With r²SCAN, we obtain for orthorhombic LiAgCuTaTe$_4$ (P222) an electron effective mass of 1.04 m_e.
Calculations on MnFe4Co4Ni (P4mm) (+3% uniaxial strain along [110], other dimensions held) with GAM yield a computed band gap of 0.00 eV.
Calculations on tetragonal MnFe$_5$Cd$_4$ (P4/mmm) with LDA (remark: without LO-TO splitting) yield a highest zone-center phonon of 239 cm-1.
Calculations on tetragonal KLaI$_4$ (P4/mmm) with LDA+SOC yield a computed smallest direct gap of 1.685 eV.
With SevenNet-l3i5 (machine-learned potential), we obtain for monoclinic AgAlSTe (C2) (C2 ordering) a formation energy of -0.53 eV/atom.
With EAM (force field), we obtain for L12 TaCo$_3$ (+1.5% uniaxial deformation along [111]) an energy relative to the unstrained cell of 2.530 meV/atom and a uniaxial stress, positive in tension of 4.396 GPa.
Calculations on rhombohedral MgHg$_2$ZnS$_4$ (R3m) with WC yield a formation energy of -0.79 eV/atom.
Calculations on tetragonal InYTe$_2$ (P4/mmm) with SevenNet-0 (machine-learned potential) yield a volume of 30.2 Å³/atom.